r²SCAN+rVV10 gives RuO4 adsorbed on a full inhibitor layer of butanethiol (bound by BuSH → C4H9S* + ½ H2; 6.1 per nm²) on clean Cu(111) (1.48 nm² surface unit cell) (remark: the adsorbed precursor is ionized, so this holds only at about one per cell) a smallest separation between an O atom of the molecule and an H atom of an inhibitor of 2.42 Å, a Ru height of the precursor above the pristine layer's top heavy atom of 3.0 Å and an adsorbate net charge from Bader analysis of -0.46 e.
r²SCAN+rVV10 gives Mo(CO)6 adsorbed on a full inhibitor layer of butanethiol (bound by BuSH → C4H9S* + ½ H2; 5.9 per nm²), less one molecule per cell, on clean Mo(110) (1.54 nm² surface unit cell) a smallest separation between an O atom of the molecule and an H atom of an inhibitor of 2.54 Å, a Mo height of the precursor above the pristine layer's top heavy atom of 2.2 Å and an adsorbate net charge from Bader analysis of -0.15 e.